DFT results

## InCuCo$_{2}$MnSi in R3m
r²SCAN results
average volume per atom: 13.4 Å3/atom

## BaNi2TiO6 in Cm
r2SCAN+U results
crystallographic density D$_{x}$: 5.71 g cm⁻³
formation energy ΔE$_{cp}$ relative to the most competing phases: 39 meV per atom
N(E$_{F}$): 0.10 per eV per atom

## Ga2IrO5 in C2/m
r²SCAN results
average volume per atom: 10.4 Å3/atom

## Hf$_{4}$Sc$_{2}$O$_{11}$ in Amm2
r²SCAN results
crystallographic density D$_{x}$: 8.74 g cm⁻³
formation energy ΔE$_{cp}$ relative to the most competing phases: 229 meV per atom
cohesion energy: 7.42 eV atom⁻¹

## HgTeS3 in P21/c, reaction: uptake_O2
the RPA on a reaction (on r2SCAN's orbitals) results
RPA energy released on O$_{2}$ uptake: 3.59 eV per molecule

## In3C in Pmma
r²SCAN results
calculated E$_{g}$: 0.00 eV

## SnCu$_{2}$O$_{5}$ in C2/c
r2SCAN+rVV10 results
formation energy from the elements: -1.06 eV atom⁻¹

## Al$_{4}$Mn$_{3}$WSi$_{4}$ in C2/m
r²SCAN results
remark: the magnetic order is undecided
net magnetization: 0.00 μ_B/atom

## BaSiAs$_{2}$S$_{6}$ in P2$_{1}$/c
r²SCAN results
average volume per atom: 27.4 Å3/atom

## (100)-oriented WSi$_{2}$B$_{2}$ surface in Aea2
r²SCAN results
specific surface energy: 1.77 J/m²

## (210)-oriented MnNbAs surface in Pnma
r²SCAN results
specific surface energy: 1.34 J/m²

## MgBe4CN2 in R-3m
AFQMC on cohesion (against r2SCAN) results
cohesive energy correction ΔE$_{coh}$ from AFQMC: -0.14 eV atom⁻¹